Relaxed structures from a DFT study of CHCCHCHCCH adsorbed on Rh(100)

They can include metastable forms and reference structures, such as a clean host or a free molecule. Learned potentials proposed many of the starting structures, and made any amorphous part.

A slab (C6H4Rh80), relaxed in rev-vdW-DF2 with the first 48 atoms held:
90
Lattice="10.7803 0 0 0 10.7803 0 0 0 25" pbc="T T F"
Rh 0 0 6
Rh 2.695 0 6
Rh 5.39 0 6
Rh 8.085 0 6
Rh 0 2.695 6
Rh 2.695 2.695 6
Rh 5.39 2.695 6
Rh 8.085 2.695 6
Rh 0 5.39 6
Rh 2.695 5.39 6
Rh 5.39 5.39 6
Rh 8.085 5.39 6
Rh 0 8.085 6
Rh 2.695 8.085 6
Rh 5.39 8.085 6
Rh 8.085 8.085 6
Rh 1.347 1.347 7.906
Rh 4.043 1.347 7.906
Rh 6.738 1.347 7.906
Rh 9.433 1.347 7.906
Rh 1.347 4.043 7.906
Rh 4.043 4.043 7.906
Rh 6.738 4.043 7.906
Rh 9.433 4.043 7.906
Rh 1.347 6.738 7.906
Rh 4.043 6.738 7.906
Rh 6.738 6.738 7.906
Rh 9.433 6.738 7.906
Rh 1.347 9.433 7.906
Rh 4.043 9.433 7.906
Rh 6.738 9.433 7.906
Rh 9.433 9.433 7.906
Rh 0 0 9.811
Rh 2.695 0 9.811
Rh 5.39 0 9.811
Rh 8.085 0 9.811
Rh 0 2.695 9.811
Rh 2.695 2.695 9.811
Rh 5.39 2.695 9.811
Rh 8.085 2.695 9.811
Rh 0 5.39 9.811
Rh 2.695 5.39 9.811
Rh 5.39 5.39 9.811
Rh 8.085 5.39 9.811
Rh 0 8.085 9.811
Rh 2.695 8.085 9.811
Rh 5.39 8.085 9.811
Rh 8.085 8.085 9.811
Rh 1.346 1.347 11.73
Rh 4.035 1.342 11.719
Rh 6.743 1.343 11.73
Rh 9.436 1.346 11.741
Rh 1.345 4.046 11.728
Rh 4.037 4.048 11.729
Rh 9.433 4.041 11.742
Rh 6.743 4.05 11.719
Rh 1.346 6.739 11.724
Rh 4.039 6.74 11.728
Rh 6.738 6.739 11.73
Rh 9.437 6.747 11.717
Rh 1.338 9.429 11.717
Rh 4.044 9.432 11.743
Rh 6.739 9.43 11.741
Rh 9.422 9.443 11.744
Rh 0.011 5.4 13.55
Rh 2.68 5.405 13.549
Rh 0.001 8.084 13.549
Rh 2.685 8.075 13.55
Rh 5.355 0 13.636
Rh 8.076 0.009 13.56
Rh 0.02 2.697 13.552
Rh 2.692 2.695 13.625
Rh 5.407 2.679 13.632
Rh 8.085 2.73 13.635
Rh 5.39 5.393 13.625
Rh 8.088 5.385 13.624
Rh 5.388 8.065 13.552
Rh 8.087 8.078 13.553
Rh 0.007 10.779 13.553
Rh 2.7 10.777 13.623
C 3.995 0.688 15.064
C 4.06 2.111 15.087
C 5.975 4.026 15.087
C 7.399 4.089 15.064
H 3.981 0.112 16.006
H 7.974 4.1 16.006
C 4.125 2.996 16.241
C 5.093 3.959 16.242
H 3.457 2.839 17.093
H 5.257 4.622 17.099

A slab (C6H4Rh80), relaxed in rev-vdW-DF2 with the first 48 atoms held:
90
Lattice="10.7803 0 0 0 10.7803 0 0 0 25" pbc="T T F"
Rh 0 0 6
Rh 2.695 0 6
Rh 5.39 0 6
Rh 8.085 0 6
Rh 0 2.695 6
Rh 2.695 2.695 6
Rh 5.39 2.695 6
Rh 8.085 2.695 6
Rh 0 5.39 6
Rh 2.695 5.39 6
Rh 5.39 5.39 6
Rh 8.085 5.39 6
Rh 0 8.085 6
Rh 2.695 8.085 6
Rh 5.39 8.085 6
Rh 8.085 8.085 6
Rh 1.347 1.347 7.906
Rh 4.043 1.347 7.906
Rh 6.738 1.347 7.906
Rh 9.433 1.347 7.906
Rh 1.347 4.043 7.906
Rh 4.043 4.043 7.906
Rh 6.738 4.043 7.906
Rh 9.433 4.043 7.906
Rh 1.347 6.738 7.906
Rh 4.043 6.738 7.906
Rh 6.738 6.738 7.906
Rh 9.433 6.738 7.906
Rh 1.347 9.433 7.906
Rh 4.043 9.433 7.906
Rh 6.738 9.433 7.906
Rh 9.433 9.433 7.906
Rh 0 0 9.811
Rh 2.695 0 9.811
Rh 5.39 0 9.811
Rh 8.085 0 9.811
Rh 0 2.695 9.811
Rh 2.695 2.695 9.811
Rh 5.39 2.695 9.811
Rh 8.085 2.695 9.811
Rh 0 5.39 9.811
Rh 2.695 5.39 9.811
Rh 5.39 5.39 9.811
Rh 8.085 5.39 9.811
Rh 0 8.085 9.811
Rh 2.695 8.085 9.811
Rh 5.39 8.085 9.811
Rh 8.085 8.085 9.811
Rh 1.352 1.347 11.723
Rh 4.048 1.347 11.709
Rh 6.726 1.348 11.721
Rh 9.423 1.347 11.709
Rh 1.345 4.043 11.732
Rh 9.434 4.045 11.737
Rh 4.046 4.057 11.72
Rh 6.736 4.051 11.73
Rh 4.043 6.737 11.732
Rh 6.739 6.738 11.746
Rh 9.441 6.738 11.744
Rh 1.345 9.432 11.732
Rh 4.046 9.419 11.72
Rh 6.736 9.424 11.731
Rh 9.434 9.43 11.737
Rh 1.349 6.738 11.772
Rh 5.383 0 13.544
Rh 8.043 0.001 13.542
Rh 5.383 2.695 13.543
Rh 8.043 2.694 13.543
Rh 2.759 0.017 13.584
Rh 10.651 0.027 13.623
Rh 2.76 2.678 13.583
Rh 10.65 2.668 13.622
Rh 5.377 5.394 13.556
Rh 8.101 5.395 13.558
Rh 5.377 8.081 13.556
Rh 8.102 8.08 13.558
Rh 0.041 5.349 13.667
Rh 2.68 5.35 13.658
Rh 0.04 8.126 13.668
Rh 2.68 8.125 13.658
C 1.396 3.03 14.992
C 1.395 4.471 15.042
C 1.396 9.001 15.043
C 1.396 10.442 14.992
C 0.562 0.615 15.669
C 0.562 2.076 15.669
H 1.39 4.986 16.021
H 1.391 8.487 16.022
H 10.641 0.193 16.403
H 10.641 2.499 16.402

A slab (C6H4Rh80), relaxed in rev-vdW-DF2 with the first 48 atoms held:
90
Lattice="10.7803 0 0 0 10.7803 0 0 0 25" pbc="T T F"
Rh 0 0 6
Rh 2.695 0 6
Rh 5.39 0 6
Rh 8.085 0 6
Rh 0 2.695 6
Rh 2.695 2.695 6
Rh 5.39 2.695 6
Rh 8.085 2.695 6
Rh 0 5.39 6
Rh 2.695 5.39 6
Rh 5.39 5.39 6
Rh 8.085 5.39 6
Rh 0 8.085 6
Rh 2.695 8.085 6
Rh 5.39 8.085 6
Rh 8.085 8.085 6
Rh 1.347 1.347 7.906
Rh 4.043 1.347 7.906
Rh 6.738 1.347 7.906
Rh 9.433 1.347 7.906
Rh 1.347 4.043 7.906
Rh 4.043 4.043 7.906
Rh 6.738 4.043 7.906
Rh 9.433 4.043 7.906
Rh 1.347 6.738 7.906
Rh 4.043 6.738 7.906
Rh 6.738 6.738 7.906
Rh 9.433 6.738 7.906
Rh 1.347 9.433 7.906
Rh 4.043 9.433 7.906
Rh 6.738 9.433 7.906
Rh 9.433 9.433 7.906
Rh 0 0 9.811
Rh 2.695 0 9.811
Rh 5.39 0 9.811
Rh 8.085 0 9.811
Rh 0 2.695 9.811
Rh 2.695 2.695 9.811
Rh 5.39 2.695 9.811
Rh 8.085 2.695 9.811
Rh 0 5.39 9.811
Rh 2.695 5.39 9.811
Rh 5.39 5.39 9.811
Rh 8.085 5.39 9.811
Rh 0 8.085 9.811
Rh 2.695 8.085 9.811
Rh 5.39 8.085 9.811
Rh 8.085 8.085 9.811
Rh 1.348 1.347 11.738
Rh 4.04 1.349 11.727
Rh 6.74 1.347 11.732
Rh 9.441 1.342 11.735
Rh 1.347 4.04 11.733
Rh 4.043 4.04 11.73
Rh 9.438 4.045 11.727
Rh 6.746 4.05 11.714
Rh 1.352 6.734 11.737
Rh 4.037 6.743 11.744
Rh 6.733 6.738 11.732
Rh 9.43 6.737 11.72
Rh 1.349 9.427 11.733
Rh 4.04 9.441 11.736
Rh 6.738 9.431 11.725
Rh 9.43 9.427 11.725
Rh 8.095 2.705 13.545
Rh 10.769 2.711 13.549
Rh 5.399 5.385 13.549
Rh 8.088 5.388 13.55
Rh 8.079 8.082 13.545
Rh 8.079 10.777 13.542
Rh 5.391 0.019 13.628
Rh 2.706 2.686 13.631
Rh 5.408 2.692 13.612
Rh 2.694 5.367 13.551
Rh 10.774 5.398 13.552
Rh 0.023 8.079 13.623
Rh 2.718 8.062 13.565
Rh 5.404 8.095 13.551
Rh 10.706 0.037 13.654
Rh 2.698 10.748 13.699
C 3.373 1.36 15.1
C 4.794 1.381 15.062
C 0.44 9.304 15.134
C 1.362 10.362 15.2
H 5.385 1.385 15.994
H 10.624 9.047 16.027
C 2.549 1.364 16.296
C 1.543 0.448 16.351
H 2.78 2.043 17.122
H 0.899 0.332 17.228

A slab (C6H4Rh80), relaxed in rev-vdW-DF2 with the first 48 atoms held:
90
Lattice="10.7803 0 0 0 10.7803 0 0 0 25" pbc="T T F"
Rh 0 0 6
Rh 2.695 0 6
Rh 5.39 0 6
Rh 8.085 0 6
Rh 0 2.695 6
Rh 2.695 2.695 6
Rh 5.39 2.695 6
Rh 8.085 2.695 6
Rh 0 5.39 6
Rh 2.695 5.39 6
Rh 5.39 5.39 6
Rh 8.085 5.39 6
Rh 0 8.085 6
Rh 2.695 8.085 6
Rh 5.39 8.085 6
Rh 8.085 8.085 6
Rh 1.347 1.347 7.906
Rh 4.043 1.347 7.906
Rh 6.738 1.347 7.906
Rh 9.433 1.347 7.906
Rh 1.347 4.043 7.906
Rh 4.043 4.043 7.906
Rh 6.738 4.043 7.906
Rh 9.433 4.043 7.906
Rh 1.347 6.738 7.906
Rh 4.043 6.738 7.906
Rh 6.738 6.738 7.906
Rh 9.433 6.738 7.906
Rh 1.347 9.433 7.906
Rh 4.043 9.433 7.906
Rh 6.738 9.433 7.906
Rh 9.433 9.433 7.906
Rh 0 0 9.811
Rh 2.695 0 9.811
Rh 5.39 0 9.811
Rh 8.085 0 9.811
Rh 0 2.695 9.811
Rh 2.695 2.695 9.811
Rh 5.39 2.695 9.811
Rh 8.085 2.695 9.811
Rh 0 5.39 9.811
Rh 2.695 5.39 9.811
Rh 5.39 5.39 9.811
Rh 8.085 5.39 9.811
Rh 0 8.085 9.811
Rh 2.695 8.085 9.811
Rh 5.39 8.085 9.811
Rh 8.085 8.085 9.811
Rh 9.438 1.34 11.734
Rh 1.34 1.354 11.75
Rh 4.042 1.359 11.721
Rh 6.74 1.353 11.722
Rh 4.04 4.035 11.735
Rh 9.44 4.041 11.735
Rh 6.731 4.051 11.733
Rh 1.345 6.742 11.735
Rh 4.04 6.726 11.726
Rh 6.733 6.732 11.731
Rh 9.431 6.741 11.734
Rh 1.35 9.441 11.726
Rh 4.043 9.439 11.718
Rh 6.73 9.431 11.72
Rh 9.427 9.436 11.71
Rh 1.355 4.046 11.763
Rh 5.418 0 13.54
Rh 8.068 0.002 13.544
Rh 8.081 2.701 13.548
Rh 5.384 8.082 13.546
Rh 8.044 8.089 13.542
Rh 5.392 2.699 13.552
Rh 10.745 2.723 13.57
Rh 5.375 5.383 13.556
Rh 8.097 5.386 13.553
Rh 2.744 8.094 13.594
Rh 10.651 8.124 13.625
Rh 2.826 10.73 13.632
Rh 10.691 0.009 13.659
Rh 2.664 2.656 13.664
Rh 0.038 5.434 13.663
Rh 2.678 5.404 13.655
C 1.396 6.259 15.047
C 1.377 7.696 15.001
C 1.403 0.211 15.055
C 2.19 1.358 15.161
C 0.511 8.623 15.679
C 0.525 10.081 15.71
H 1.397 5.734 16.019
H 2.691 1.621 16.106
H 10.582 8.183 16.393
H 10.626 10.513 16.455

A slab (C6H4Rh80), relaxed in rev-vdW-DF2 with the first 48 atoms held:
90
Lattice="10.7803 0 0 0 10.7803 0 0 0 25" pbc="T T F"
Rh 0 0 6
Rh 2.695 0 6
Rh 5.39 0 6
Rh 8.085 0 6
Rh 0 2.695 6
Rh 2.695 2.695 6
Rh 5.39 2.695 6
Rh 8.085 2.695 6
Rh 0 5.39 6
Rh 2.695 5.39 6
Rh 5.39 5.39 6
Rh 8.085 5.39 6
Rh 0 8.085 6
Rh 2.695 8.085 6
Rh 5.39 8.085 6
Rh 8.085 8.085 6
Rh 1.347 1.347 7.906
Rh 4.043 1.347 7.906
Rh 6.738 1.347 7.906
Rh 9.433 1.347 7.906
Rh 1.347 4.043 7.906
Rh 4.043 4.043 7.906
Rh 6.738 4.043 7.906
Rh 9.433 4.043 7.906
Rh 1.347 6.738 7.906
Rh 4.043 6.738 7.906
Rh 6.738 6.738 7.906
Rh 9.433 6.738 7.906
Rh 1.347 9.433 7.906
Rh 4.043 9.433 7.906
Rh 6.738 9.433 7.906
Rh 9.433 9.433 7.906
Rh 0 0 9.811
Rh 2.695 0 9.811
Rh 5.39 0 9.811
Rh 8.085 0 9.811
Rh 0 2.695 9.811
Rh 2.695 2.695 9.811
Rh 5.39 2.695 9.811
Rh 8.085 2.695 9.811
Rh 0 5.39 9.811
Rh 2.695 5.39 9.811
Rh 5.39 5.39 9.811
Rh 8.085 5.39 9.811
Rh 0 8.085 9.811
Rh 2.695 8.085 9.811
Rh 5.39 8.085 9.811
Rh 8.085 8.085 9.811
Rh 1.354 1.332 11.726
Rh 4.042 1.339 11.737
Rh 6.731 1.333 11.726
Rh 9.432 1.337 11.721
Rh 1.357 4.043 11.712
Rh 4.042 4.043 11.731
Rh 6.729 4.043 11.712
Rh 9.433 4.043 11.691
Rh 4.042 6.746 11.737
Rh 9.432 6.748 11.721
Rh 1.354 6.753 11.726
Rh 6.731 6.753 11.726
Rh 1.339 9.433 11.75
Rh 4.043 9.433 11.752
Rh 6.747 9.433 11.75
Rh 9.433 9.433 11.78
Rh 2.696 2.699 13.545
Rh 5.388 2.699 13.544
Rh 2.696 5.387 13.545
Rh 5.388 5.386 13.544
Rh 0.037 2.72 13.565
Rh 8.043 2.718 13.567
Rh 0.037 5.366 13.565
Rh 8.043 5.367 13.567
Rh 2.68 8.088 13.561
Rh 5.405 8.088 13.561
Rh 2.68 10.778 13.561
Rh 5.405 10.778 13.561
Rh 8.119 0.055 13.667
Rh 10.747 0.056 13.668
Rh 8.119 8.031 13.667
Rh 10.747 8.03 13.668
C 9.437 2.417 15.046
C 9.437 5.668 15.046
C 9.435 0.978 15.051
C 9.435 7.107 15.051
H 9.431 0.445 16.021
H 9.431 7.641 16.021
C 9.398 3.348 16.153
C 9.398 4.737 16.153
H 9.352 2.885 17.148
H 9.352 5.201 17.148
